Task: estimate the r²SCAN+rVV10 with HSE06 band edges result for a vanadium-for-Ge substitution in cristobalite-like germanium diselenide (I-42d) (remark: this method missed its lab check on levels).
Answer: ZPL position for hole capture by a center of charge -1 1.33 eV, reorganization energy for hole capture by the q = -1 defect 0.26 eV, mean energy of the phonons coupled to hole capture by a centre of charge -1 24 meV, lower bound on the Huang–Rhys factor S for hole capture in charge state -1 10.7, classical hole capture barrier from the configuration coordinate diagram (initial charge -1) 1.13 eV and emission bandwidth at 300 K for hole capture by a center of charge -1 0.28 eV

Task: estimate the r²SCAN result for Pb at the Σ7 (321)[-111] symmetric tilt grain boundary in fcc Au (substituting for Au 2.0 Å from the boundary plane, one solute atom per 0.95 nm²) (remark: this method missed its lab check).
Answer: E_seg vs. substitutional solute in bulk Au (E_seg < 0: segregation favored) -0.47 eV

Q: What does HSE06 give for ScOsGe (P-62m) (r2SCAN structure)?
A: The Fermi velocity averaged over the Fermi surface is 6.45 ×10⁵ m/s.

Q: What does ωB97X-D3(BJ) give for the gas-phase protolysis Pt(CH2CHCH2)2 + CH3OH → Pt(CH2CHCH2)(CH3O) + CH3CHCH2?
A: The activation entropy at 298 K and 1 bar relative to the separated reactants on the singlet surface is -155.0 J/(mol K) and the zero-point energy of the singlet transition state relative to the separated reactants is -7.9 kJ mol⁻¹.

Q: What does r²SCAN+rVV10 give for AlN(10-10), with one F on each top Al and one H on each top N, after adsorbing 8.6 HF per nm² (0.93 nm² surface cell) (remark: a rebuilt layer, which a real surface needn't reach)?
A: The mean net atomic charge (Bader) of added F with 1 Al neighbors is -0.89 e and the ⟨d(F–Al)⟩ for added F bonded to 1 Al is 1.684 angstrom.

Q: What does transition-state theory on r²SCAN+rVV10 give for the reaction [C4H7O2]* + HfCl4 → Cl* + [C4H7O2]HfCl3 at a full inhibitor layer of butanoic acid (bound by nPrCOOH + OH* → C4H7O2* + H2O; 3.4 per nm²) on non-crystalline SiO2 with 4.1 surface OH groups per square nanometer (1.45 nm² surface unit cell, gas-phase pressure of 10 Pa) (remark: not checked against measurements; an unconfirmed saddle; one patch of a glass that a learned potential made; the separated products may be too high; the slab has a lower form; with estimated vibrations)?
A: The log10 of the site-normalised net rate (s⁻¹) at 150 °C, parallel reactions not considered is -5.9, the log10 of the site-normalised net rate (s⁻¹) at 250 °C, parallel reactions not considered is -2.3 and the log10 of the site-normalised net rate (s⁻¹) at 350 °C, parallel reactions not considered is -0.4.

Q: What does DD-PBE0 on HSE06 geometries give for the Ge_{Zr} defect in m-zirconium oxide (charge +1, spin 1/2, about C1 symmetry, nucleus: Zr with 7 O at 2.02 to 2.29 Å, 2.14 Å from the atom with the most spin) (remark: the isotropic part lacks core polarization)?
A: The b(⁹¹Zr) (axial hf coupling, A∥ = a + 2b) is -0.49 MHz.

Task: estimate the rev-vdW-DF2 result for cyclo[CH2CH2CH2CH2CH2CH2CH2CH] adsorbed on Ru(0001).
Answer: smallest bond length between C of the adsorbate and Ru of the surface 2.17 angstrom, smallest bond length between H of the adsorbate and Ru of the surface 1.95 angstrom, maximum C–H bond distance in the adsorbate 1.17 angstrom and longest C–C bond in the adsorbed species 1.55 angstrom

Task: estimate the LAK on r²SCAN geometries result for an In atom (neighbours O at 2.08, 2.10, 2.17, 2.21 and 2.22 Å; nearest metal Zn at 2.92 Å; 1.98 Å from the defect) at an O vacancy (charge +1; the missing O was bonded to 3 In; nearest metals In at 2.0 Å, In at 2.0 Å, In at 2.3 Å, Zn at 3.4 Å and Zn at 3.5 Å) in amorphous In-Zn oxide (In:Zn = 5:1) (remark: a learned potential made the glass; it may ionize in a larger cell; this form is never the stable one in HSE06).
Answer: l = 0 component of the spin population in the atom's PAW augmentation sphere 0.007 electrons, p contribution to the atom's net spin in its projector augmented-wave (PAW) sphere 0.004 electrons and d-orbital spin population in the atom's PAW sphere 0.005 electrons

Q: What does LAK on r²SCAN geometries give for an In atom (neighbours O at 2.03, 2.16 and 2.25 Å; nearest metal Ga at 2.83 Å; 2.94 Å from the defect) with the most spin in its sphere at an O vacancy holding one H (charge 0; as H on metal; the missing O was bonded to 3 Ga; nearest metals Ga at 1.8 Å, Ga at 2.0 Å, Ga at 2.3 Å, In at 2.9 Å and Zn at 3.1 Å) in a-InGaZnO (In:Ga:Zn = 1:4:1) (remark: a learned potential made the glass; the structure isn't a minimum in HSE06; this form is never the stable one in HSE06)?
A: The l = 0 component of the spin population in the atom's PAW augmentation sphere is 0.166 electrons, the p contribution to the atom's net spin in its projector augmented-wave (PAW) sphere is 0.087 electrons and the d-orbital spin population in the atom's PAW sphere is 0.000 electrons.

Q: What does HSE06 give for interstitial Li in zinc-blende GaAs (F-43m) (with the pure elements as reservoirs) (remark: a lower state may be missing; not checked against measurements)?
A: The formation energy ΔEf with the Fermi level at the center of the bandgap is -0.36 eV, the defect charge state q (EF at midgap) is 1 e and the charge-state +1 formation energy (EF at the VB maximum) is -1.04 eV.

Task: estimate the HSE06 on r²SCAN geometries result for a Zn atom (neighbours O at 1.88, 1.90 and 2.01 Å; nearest metal Zn at 2.91 Å; 1.97 Å from the defect) at an O vacancy (charge +1; the missing O was bonded to 1 Ga and 2 Zn; nearest metals Ga at 1.8 Å, Zn at 1.9 Å, Zn at 2.0 Å, Zn at 3.2 Å and Ga at 3.2 Å) in amorphous GaZnO_x (Ga/Zn = 1/5) (remark: not checked against measurements; a learned potential made the glass; the isotropic part lacks core polarization; this form is never the stable one in HSE06).
Answer: zinc-67 isotropic hyperfine constant 50.6 MHz, principal ⁶⁷Zn hyperfine coupling constant of smallest magnitude 43.3 MHz, ⁶⁷Zn hyperfine coupling Ayy (intermediate-magnitude principal value) 46.9 MHz and ⁶⁷Zn HFC tensor principal value of greatest magnitude 61.6 MHz

Task: estimate the HSE06 on r²SCAN geometries result for an O atom (bonded to 2 In and 2 Ga at 1.86 to 2.51 Å) in a-InGaZnO (In:Ga:Zn = 3:2:1) (undefected host, quenched structure no. 1) (remark: such values missed their lab check; a learned potential made the glass).
Answer: ¹⁷O quadrupole coupling C_Q (eQV_zz/h) 3.69 MHz

Task: estimate the ωB97M-V//r²SCAN+rVV10 result for the reaction Zn(CH3)* + F* + CH4(g) → Zn(CH3)2* + HF(g) at a top Zn atom (originally bonded to 5 F) on ZnF2(110) (1.65 nm² cell) (remark: not checked against measurements; a state may be metastable).
Answer: reaction energy for uptake of the ligand 2.82 eV

Q: What does B3LYP-D4/C-PCM give for the first transition state in the aqueous cleavage of the Si-C bond of Si(OSiH3)2(OH)-CH3 (a cluster model of a low-k organosilicate) by acid hydrolysis with H3O⁺ (3 further explicit waters, etchant at 1 mol/L, dissociative path; at this point: Si-C breaks and 3 H transfers)?
A: The internuclear distance of the scissile Si–C bond to the leaving group is 1.980 angstrom and the imaginary frequency magnitude is 508 cm⁻¹.

Task: estimate the rev-vdW-DF2//r²SCAN+rVV10 result for the etch step (*Si)Si(OH)3 + H2O(g) → *SiH + Si(OH)4(g) (H2O breaking the last Si-Si back bond; once the site has reacted with 2 H2O) on H-covered Si0.5Ge0.5(100) surface (2×1, 1 H on each dimer atom) (Si center with initial d(Si–O) = 1.63, 1.64, 1.65 Å and d(Si–Si) = 2.36 Å, breaking the 2.36 Å bond, cell area 1.22 nm²) (remark: r2SCAN+rVV10 missed its lab check on barriers; one random arrangement of the alloy).
Answer: intrinsic activation barrier (referenced to the adsorbed reactants) 1.40 eV and transition-state energy relative to the separated reactants 0.96 eV

Task: estimate the LDA result for perovskite SrTiO3 ((001) film clamped to the lattice of SrMoO3, space group Ima2, pseudocubic axes a ≤ b, single domain at 0 K and fixed strain) (remark: the same calculation in r2SCAN+rVV10 missed its lab check; the cell is polar, so this may be a frozen ferroelectric's response; omits the quantum motion that keeps real SrTiO3 non-polar).
Answer: mean static dielectric constant ε0 110, static out-of-plane permittivity 105, static dielectric constant ε0 in the a direction 113, static permittivity εb 113 and static dielectric constant along c 105

Task: estimate the r²SCAN result for V_O in a-Ga-Zn-O (Ga:Zn = 1:1) (S1 (162-atom structural model)) (remark: a learned potential made the glass; not checked against measurements; the RPA puts such levels lower in energy).
Answer: energy of the conduction band minimum relative to the (+2/0) transition level, between each charge state's most favourable site -0.16 eV

Task: estimate the RPBE ΔSCF on r²SCAN+rVV10 geometries result for a surface Ru atom (bonded to 6 Al and 4 Ru, and to C of the adsorbate; 0.2 Å above the adsorbate-free surface's top heavy atom) beside reacted CF3 (split into CF (on Ru) and 2 × F (on Al and Ru)) on bare, unpassivated (110) RuAl (coverage = 1.00/nm2) (remark: its lab check passed, but had no case like this; other products may be lower).
Answer: ruthenium 3d5/2 core-electron binding energy shift (ΔCEBE) from the same level in the substrate 1.17 eV

Q: What does r²SCAN+rVV10//rev-vdW-DF2 give for CH3N(CH3)CH2C* dissociation to CH3N(CH3)CHC* + H* on the NiAl(110) surface exposing both Al and Ni (remark: not checked against measurements)?
A: The reaction energy E_rxn, non-interacting separate adsorbates is -0.13 eV.

Task: estimate the PBEsol result for wurtzite Al0.75Sc0.25N:Si with 6.25% cation-site substitution and 2.08% of cation sites vacant for charge compensation ((0001) epitaxial film, +2% biaxial strain, alloy modeled by one Al32Sc12Si3N48 SQS) (remark: not checked against measurements).
Answer: static dielectric tensor component ε11 = ε22 at constant strain (3 ∥ c) 10.13 and clamped static relative permittivity along the c axis 14.78

Task: estimate the PBEsol result for monoclinic Hf0.5Zr0.5O2, space group P21/c, with Ge on 3.12% and Ti on 3.12% of cation sites (fully relaxed, single Hf15Zr15GeTiO64 SQS) (remark: not checked against measurements).
Answer: pseudocubic short-axis length 5.097 angstrom, intermediate pseudocubic lattice constant 5.161 angstrom and long-axis lattice parameter of the pseudocubic cell 5.290 angstrom

Q: What does ωB97X-D3(BJ) give for gaseous HfCl3(OCH2CF3)⁺ (doublet, rearranged, cation of: trichloro(2,2,2-trifluoroethoxo)hafnium)?
A: The ZPE is 1.393 eV.

Q: What does PBE0-D3(BJ) on r²SCAN+rVV10 geometries give for the reaction Si-CH3 + HCl → Si-Cl + CH4 of one molecule with one Si-CH3 bond in methyl-terminated OSG (SiCOH) with Me/Si ≈ 0.33 (Si30C10O55H30 cell) (single typical site: bond length 1.83 Å, Si under attack with 3 O and 1 C neighbors, departing C with 3 H and 1 Si neighbors and angles to the bond of 109°, 111° and 112°) (remark: the glass is a bond-switching model)?
A: The calculated electronic gap of the cell at k = 0 before the gas molecule enters is 7.95 eV, the calculated Eg (supercell, Γ, pre-reaction complex) is 7.91 eV, the calculated zone-centre energy gap of the cell at the reaction's saddle point is 6.57 eV and the calculated Γ-point band gap of the product supercell is 7.95 eV.

Q: What does B3LYP-D4/C-PCM give for the second transition state in the aqueous cleavage of the Si-H bond of Si(OSiH3)3-H (a cluster model of silicon's native oxide) by water (helped by H3PO4) (3 further explicit waters, etchant at 1 mol/L, associative path; at this point: Si-H breaks and 2 H transfers)?
A: The internuclear distance of the scissile Si–H bond to the leaving group is 1.668 angstrom and the imaginary frequency magnitude is 918 cm⁻¹.

Q: What does PBEsol (partly with r²SCAN force constants) + T-matrix and Boltzmann transport give for the O vacancy in indium gallium zinc oxide (ZnInGaO4) (R3m) (1×10^20 uncharged defects per cm³ at O positions with 1 Ga and 3 Zn in the first shell, ordered lattice, mean over all directions) (remark: the same calculation in r2SCAN missed its lab check; the real, disordered material conducts heat much less well; a lower structure may have been missed; this charge state may not be the stable one)?
A: The phonon thermal conductivity at 200 K is 26.4 W/(m·K), the phonon thermal conductivity at 400 K is 12.6 W/(m·K) and the phonon thermal conductivity at 600 K is 8.42 W/(m·K).

Task: estimate the r²SCAN-D4//ωB97X-D3(BJ) result for the electron-induced heterolytic cleavage GeH3F → GeH2F⁺ + H⁻ in the gas phase (remark: not checked against measurements).
Answer: 0 K thermochemical limit for the reaction 11.16 eV

Q: What does RPBE give for Ti_Al at the Σ5 (310)[001] STGB of CsCl-type RhAl (A = 0.84 nm² per solute) (remark: not checked against measurements)?
A: The segregation energy at the most stable site, relative to a substitutional site in bulk RhAl (negative = favorable segregation) is -0.32 eV.

Q: What does transition-state theory on optB88-vdW//r²SCAN+rVV10 give for the reaction O-H* + Mo(cht)(CO)3 → O-Mo(CO)3(cht·H)* (Mo(cht)(CO)3 = tricarbonyl(cycloheptatriene)molybdenum) on Cu2O(100) with a bridging OH density of 5.6 nm⁻², as a model of the native oxide on Cu (1.43 nm² surface unit cell, gas-phase pressure of 10 Pa) (remark: r2SCAN+rVV10 missed its lab check on sticking probabilities; a higher saddle may lie on the way; with estimated vibrations)?
A: The Arrhenius activation energy referenced to the adsorbed state at 250 °C is 0.67 eV, the log10(k/s⁻¹) from the adsorbed state at 250 °C is 5.3, the log10(k_rev/s⁻¹) at 250 °C is 9.0 and the log10 of the forward turnover frequency in s⁻¹ at 250 °C, neglecting the reverse reaction is 0.0.

Q: What does transition-state theory on HSE06-D3(BJ)//r²SCAN+rVV10 give for a full inhibitor layer of benzaldehyde (bound by benzaldehyde → benzaldehyde*) on non-crystalline HfO2 with 6.7 surface OH groups per square nanometer (1.19 nm² surface unit cell, packing density 0.8 molecules/nm²) (remark: r2SCAN+rVV10 missed its lab check on layers' densities and losses; one more molecule would fit; one patch of a glass that a learned potential made; this layer may not form)?
A: The log10 of the rate coefficient for molecular desorption in s⁻¹ at 150 °C is 2.3, the log10 of the rate coefficient for molecular desorption in s⁻¹ at 250 °C is 5.3, the log10 of the rate coefficient for molecular desorption in s⁻¹ at 350 °C is 7.4 and the log10 of the rate coefficient for molecular desorption in s⁻¹ at 450 °C is 8.8.

Q: What does LAK on r²SCAN geometries give for an O atom (bonded to 2 In and 1 Ga at 1.85 to 2.15 Å) in a-InGaZnO (In:Ga:Zn = 10:1:1) (undefected host, quenched structure no. 4) (remark: such values missed their lab check; a learned potential made the glass)?
A: The ¹⁷O quadrupole coupling C_Q (eQV_zz/h) is 4.17 MHz.

Q: What does r²SCAN give for an O atom (bonded to 2 In and 1 Ga; 3.71 Å from the defect) at interstitial H (charge -1; as a hydroxyl; nearest metals Ga at 2.4 Å, Ga at 2.5 Å, Ga at 2.5 Å, Ga at 2.8 Å and In at 2.9 Å) in amorphous InGaO_x (In/Ga = 1/1) (remark: not checked against measurements; a learned potential made the glass; it may ionize in a larger cell; metals trap two of the electrons, and in HSE06 such forms are almost never as stable as charge +1; includes a lasting rearrangement of the glass; without the cell's charged background, about 0.2 eV higher per unit of positive charge; with the core hole its sign may differ)?
A: The O 1s BE shift (initial state only) vs. mean O BE of the defect-free film is -0.27 eV and the initial-state contribution to the O 1s binding energy shift, referenced to the same atom with no defect present is 0.14 eV.